First-principles data

CdSnGeAsP (P1) by HSEsol -> heat of formation -0.04 eV atom⁻¹
PrPdSn (P-62m) by r²SCAN -> heat of formation -0.95 eV atom⁻¹
Sc4GeTe4 (Ibam) by r²SCAN+rVV10 -> heat of formation -1.23 eV atom⁻¹
ZrSnO3 (R-3) by r²SCAN+rVV10 -> heat of formation -2.70 eV atom⁻¹
PbZrO4 (P2/c) by r²SCAN+rVV10 -> heat of formation -2.37 eV atom⁻¹
Be2GeSiAs4 (I-4) by r²SCAN -> heat of formation -0.27 eV atom⁻¹
NaBa2O (Cmme) by GGA-PBEsol -> heat of formation -1.34 eV atom⁻¹
Sc2PdGe (P21/m) by r²SCAN -> heat of formation -0.92 eV atom⁻¹
inverse trirutile Cr2WO6 by r²SCAN -> heat of formation -2.40 eV atom⁻¹
NiSnO3 (R-3) by r²SCAN+U -> heat of formation -1.62 eV atom⁻¹
Sr2GeO4 (P-3m1) by r²SCAN -> heat of formation -2.62 eV atom⁻¹
YCoSn (Pnma) by r²SCAN -> heat of formation -0.50 eV atom⁻¹